Computed values

Crystal	Symmetry	System	Theory	Remark	Result
Au$_{2}$CoSn	P4/mmm	-	DFT (PBEsol)	-	D(E) averaged from about 0.2 eV below to about 0.2 eV above E$_{F}$ 1.260 states/eV per atom; average Fermi velocity 2.574 10⁵ m/s; degree of spin polarisation around E$_{F}$ -71.22 %; largest atomic spin magnetic moment 1.589 Bohr magnetons
AuSbSe	C2/m	-	BEEF-vdW	-	D(E) averaged from about 0.2 eV below to about 0.2 eV above E$_{F}$ 0.206 states/eV per atom
CGaHf$_{2}$	R3m	at 6 GPa	HSE06 hybrid DFT	doubtful: the average over energy may be far from the value at the Fermi level itself, and can even change the other way	D(E) averaged from about 0.2 eV below to about 0.2 eV above E$_{F}$ 0.188 states/eV per atom
MnSn$_{2}$Zr$_{6}$	P-62m	at 4 GPa	r2SCAN meta-GGA	-	D(E) averaged from about 0.2 eV below to about 0.2 eV above E$_{F}$ 1.016 states/eV per atom
CdGaMgTi	Pmmm	-1% biaxial strain in the (010) plane	vdW-DF2	-	D(E) averaged from about 0.2 eV below to about 0.2 eV above E$_{F}$ 0.576 states/eV per atom; average Fermi velocity 3.740 10⁵ m/s; energy relative to the unstrained structure 1.686 meV per atom; mean biaxial stress (tension positive) -1.243 GPa
platinum monogermanide (PtGe)	P6$_{3}$/mmc	-	MS2	-	D(E) averaged from about 0.2 eV below to about 0.2 eV above E$_{F}$ 0.416 states/eV per atom
SrAuBi	R3m	-	r2SCAN meta-GGA	-	D(E) averaged from about 0.2 eV below to about 0.2 eV above E$_{F}$ 0.145 states/eV per atom; total energy with respect to the P-6m2 structure 0.39 meV per atom
MnPd$_{6}$Ta	P4/mmm	-	r2SCAN meta-GGA	-	D(E) averaged from about 0.2 eV below to about 0.2 eV above E$_{F}$ 0.309 states/eV per atom; degree of spin polarisation around E$_{F}$ 14.27 %; arithmetic mean of the Voigt and Reuss shear moduli 85.81 GPa; Young's modulus (Voigt–Reuss–Hill average) 223.9 GPa; C$_{11}$ 315.6 GPa; C$_{12}$ 96.05 GPa
Ag$_{2}$Pd$_{5}$Te	I4mm	-	optB86b-vdW	-	D(E) averaged from about 0.2 eV below to about 0.2 eV above E$_{F}$ 0.495 states/eV per atom
Ge$_{2}$SiTi$_{3}$V$_{2}$Zr	Amm2	-	r2SCAN meta-GGA	doubtful: the average over energy may be far from the value at the Fermi level itself, and can even change the other way	D(E) averaged from about 0.2 eV below to about 0.2 eV above E$_{F}$ 0.422 states/eV per atom
Zr4NiIrGe2Si2	Cm	-	DFT-LDA	-	D(E) averaged from about 0.2 eV below to about 0.2 eV above E$_{F}$ 0.513 states/eV per atom
NbS$_{6}$Sn$_{2}$	C2/m	-	r²SCAN+rVV10	-	D(E) averaged from about 0.2 eV below to about 0.2 eV above E$_{F}$ 0.200 states/eV per atom
SrPtGa2Pb	I4mm	at 10 GPa	HSE06 hybrid DFT	-	D(E) averaged from about 0.2 eV below to about 0.2 eV above E$_{F}$ 0.285 states/eV per atom
FeMn$_{3}$Pd$_{4}$	P2/m	-0.5% biaxial strain in the (001) plane	r2SCAN meta-GGA	-	D(E) averaged from about 0.2 eV below to about 0.2 eV above E$_{F}$ 0.471 states/eV per atom; degree of spin polarisation around E$_{F}$ -50.43 %; largest atomic spin magnetic moment 4.048 Bohr magnetons
Ag$_{4}$AuCuSn$_{4}$	Pm	-	DFT-LDA	-	D(E) averaged from about 0.2 eV below to about 0.2 eV above E$_{F}$ 0.323 states/eV per atom
In5Sn2	C2/m	-	DFT (PBEsol)	doubtful	D(E) averaged from about 0.2 eV below to about 0.2 eV above E$_{F}$ 0.450 states/eV per atom
AlCa$_{2}$Cu$_{3}$Ge$_{4}$	P-4m2	-	DFT-LDA	-	D(E) averaged from about 0.2 eV below to about 0.2 eV above E$_{F}$ 0.270 states/eV per atom
GaMgPt	P-62m	-	WC	-	D(E) averaged from about 0.2 eV below to about 0.2 eV above E$_{F}$ 0.376 states/eV per atom
Mo$_{3}$Ru$_{4}$Ti	I4/mmm	-	WC	-	D(E) averaged from about 0.2 eV below to about 0.2 eV above E$_{F}$ 0.847 states/eV per atom
Ta2Al3	Cmcm	at 20 GPa	r2SCAN meta-GGA	-	D(E) averaged from about 0.2 eV below to about 0.2 eV above E$_{F}$ 0.509 states/eV per atom
AuHf$_{4}$Pt$_{3}$	Pm	-	DFT-LDA	-	D(E) averaged from about 0.2 eV below to about 0.2 eV above E$_{F}$ 0.495 states/eV per atom
CuRh$_{8}$	I4/mmm	+1.5% shear strain between [001] and [100]	r2SCAN meta-GGA	-	D(E) averaged from about 0.2 eV below to about 0.2 eV above E$_{F}$ 1.643 states/eV per atom; energy relative to the unstrained structure 1.520 meV per atom; shear stress σ$_{s}$ 2.332 GPa
Ag$_{2}$LaSn$_{2}$	I4/mmm	-	SG4	-	D(E) averaged from about 0.2 eV below to about 0.2 eV above E$_{F}$ 0.261 states/eV per atom
AlAu$_{2}$Ca$_{2}$Ga$_{3}$	Cm	-	SCAN	-	D(E) averaged from about 0.2 eV below to about 0.2 eV above E$_{F}$ 0.282 states/eV per atom